| crystal | case | method | remark | result |
|---|---|---|---|---|
| amorphous ZnSnO3 | reaction Zn-O + H2O → Zn-OH + H-O of one molecule with one Zn-O bond, at one 2.06 Å bond picked as typical, with the attacked Zn bonded to 4 O, and the leaving O to 3 Zn and 1 Sn at angles of 86°, 109° and 118° to the bond | transition-state theory on r²SCAN+rVV10 | not checked against measurements; a learned potential made the glass; other bonds change too; may be several orders of magnitude too high; the search is unsure in glasses with a metal; no tunnelling or back reaction | log10 of the rate per bond in s⁻¹ (in equilibrium with the gas at 1 bar, 25 °C) -12.0 |
| hydrogenated a-Si containing 10 atomic percent hydrogen (represented by H<sub>12</sub>Si<sub>108</sub>) | reaction Si-H + HCl → Si-Cl + H2 of one molecule with one Si-H bond, d(Si–H) = 1.49 Å, site selected for a low-lying TS, Si attacked (Si–H 1.49 Å, Si–Si 2.40, 2.44, 2.47 Å), H leaving (bonded to 1 Si) | transition-state theory on r²SCAN+rVV10 | not checked against measurements; a learned potential made the glass; other bonds change too; some cells of the glass have a lower form; the highest of 2 saddles; a higher saddle may lie on the way; no tunnelling or back reaction | log10 of the rate per bond in s⁻¹ (in equilibrium with the gas at 1 bar, 400 °C) 1.1; log10 of the rate per bond in s⁻¹ (in equilibrium with the gas at 1 bar, 900 °C) 3.3 |